Computed values

Compound & Symmetry & Functional & Result \\
\hline
ZnNiV2Ti2 & I-4m2 & HSEsol & N(E) within ~0.4 eV of E_F 0.667 states/eV per atom \\
AlCo2Si2 & P-3m1 & OFR2 & atomic volume 12.0 Å^3/atom \\
BaSr2In4O9 & R32 & revM06 & calculated direct band gap 4.859 eV \\
Ni4PdMn & F-43m & DFT-r2SCAN & N(E) within ~0.2 eV of E_F 1.012 states/eV per atom; maximum local spin moment 4.067 Bohr magnetons \\